First-principles data

With LAK on r²SCAN geometries, we obtain for an O atom (bonded to 3 In; to 4 In without the defect; 3.54 Å from the defect) at interstitial H (charge +1; as a hydroxyl; nearest metals In at 2.8 Å, Zn at 2.9 Å, In at 3.0 Å, Zn at 3.0 Å and In at 3.1 Å) in InGaZnO4 (amorphous, low density, 5.24 g/cm³) (remark: such values missed their lab check; a learned potential made the glass; includes a lasting rearrangement of the glass) a NQCC C_Q for ¹⁷O of 4.17 MHz.